Computed values

[harmonic transition-state theory on r2SCAN+rVV10//rev-vdW-DF2] elementary step Pt(acac)* + O* → Pt(CH₃C(O)CHC(CH₂)O)* + OH* on the Pt(111) surface, acac: acetylacetonate (remark: the same calculation in rev-vdW-DF2 missed its lab check on barriers; the barrier may be too low, as DFT didn't follow the whole path): log10 of the forward rate constant in s⁻¹ at 200 °C, per site at unit coverages = 2.1, log10 of the forward rate constant in s⁻¹ at 300 °C, per site at unit coverages = 3.6, log10 of the forward rate constant in s⁻¹ at 400 °C, per site at unit coverages = 4.8, log10 of the backward rate constant in site⁻¹ s⁻¹ at 300 °C and unit coverages = 1.6